Calculated properties

Q: What does DFT (r2SCAN) give for a-InGaZnO (In:Ga:Zn = 4:1:1) with one O atom replaced by Cl (mean value over the sites) (remark: a learned potential made the glass; not checked against measurements; the sites that gave a value needn't be typical)?
A: The ΔE for filling V_O with ½Cl2 (q = +2 → +1, E_F = E_CBM, negative if favorable) is -1.07 eV.